First-principles data

At the rMS-RPBEl level, CaCo2SiSb (I4mm, #107) ((001) biaxial strain, ε = +2.4%) shows an average DOS within approximately ±0.2 eV of the Fermi level of 0.682 states/eV per atom.
According to DFT (PBEsol), LaLiSTe (R-3m, #166) ((10-10) biaxial strain, ε = -0.75%) has a V/N of 27 Å3/atom.
At the DFT (r2SCAN) level, ScZrW4 (F-43m, #216) ((111) biaxial strain, ε = -1.5%) (remark: without LO-TO splitting) shows a maximum zone-center phonon frequency (no LO-TO splitting) of 262 cm⁻¹.
According to DFT (PBEsol), K2Mg2AsSb (P4mm) has a lowest zone-centre optic mode frequency (negative when imaginary) of 86.71 cm⁻¹, an average κL at 300 K of 2.642 W m-1 K-1, a phonon thermal conductivity perpendicular to the c-axis at 300 K of 3.426 W m-1 K-1 and a direction-averaged lattice contribution to the thermal conductivity at 300 K with every element isotopically pure of 2.677 W m-1 K-1.
According to DFT (PBEsol), Nb2RuAl3 (P63/mmc, #194) has an elastic tensor component C33 of 279.5 GPa, an elastic tensor component C44 of 107.8 GPa, a polycrystalline Poisson's ratio ν (Hill average) of 0.275, a polycrystalline longitudinal sound velocity of 6.746 km/s, a transverse sound velocity vt of the polycrystalline aggregate of 3.761 km/s and a θD from the mean sound velocity of 502.8 K.
According to OFR2, Ta4NiIr7 (C2/m) (+2% biaxial strain in the (001) plane, other dimensions held) has an average DOS within approximately ±0.4 eV of the Fermi level of 0.602 states/eV per atom.
According to WC, KNaO (P4/nmm, #129) has a computed energy gap of 2.4 eV.
At the vdW-DF-C09 level, AuZn5 (P-62m, #189) (remark: without LO-TO splitting) shows a maximum zone-center phonon frequency (no LO-TO splitting) of 288 cm⁻¹.